DFT results

| Crystal | Symmetry | Functional | Result |
|---|---|---|---|
| InCrTe₃ | P2₁/m | r2SCAN+rVV10 | highest spin moment in any atom-centred sphere 3.20 μ_B |
| RbAuC₂ | P4/mmm | r2SCAN | compression modulus 36 GPa |